Calculated properties

Formula, Symmetry, Case, Functional, Remark, Result
InGaZnO₄, P2/m, "In-site vacancy, Ga and Zn ordered in rows, charge -3, on the In site with 6 O at 2.15 to 2.21 Å", r2SCAN, -, average partial charge from Bader analysis of 2 oxygen atoms 2.4 Å away from the defect center -1.26 e; average partial charge from Bader analysis of 4 oxygen atoms 2.5 Å away from the defect center -1.29 e; average partial charge from Bader analysis of 6 indium atoms 3.2 Å away from the defect center 1.93 e; average partial charge from Bader analysis of 2 oxygen atoms 3.3 Å away from the defect center -1.30 e; average partial charge from Bader analysis of 2 zinc atoms 3.5 Å away from the defect center 1.32 e
"SiOCH, modeled as methylated amorphous SiO₂ with 2.8 Si-CH₃ and 1.4 OH per nm²", -, "reaction pyrrole → NC4H4* + H* (by N-H scission, opening one of the surface's Si-O bonds), 1.45 nm² cell", HSE06-D3(BJ)//r2SCAN+rVV10, not checked against measurements; one patch of a glass that a learned potential made; the slab may have a lower form, "final-state energy with products adsorbed, relative to reactants at infinite separation 1.08 eV"